Simulation summary

ScIr3B4 (P63/m) by r2SCAN => root-mean-square displacement of Sc along one axis at 0 K 0.040 angstrom, root-mean-square displacement of Ir along one axis at 0 K 0.026 angstrom, root-mean-square displacement of B along one axis at 0 K 0.058 angstrom